Calculated properties

## As$_{2}$Dy$_{2}$Ni (P6$_{3}$/mmc, #194)
r²SCAN results
minimum plasma frequency over all directions: 1.60 eV
largest principal value of the plasma frequency tensor: 2.25 eV
rms electron velocity at the Fermi level: 3.87 10⁵ m/s
ρλ: 48.0 10⁻¹⁶ Ω m²
best-axis ρλ product: 41.4 10⁻¹⁶ Ω m²
worst-axis ρλ product: 70.6 10⁻¹⁶ Ω m²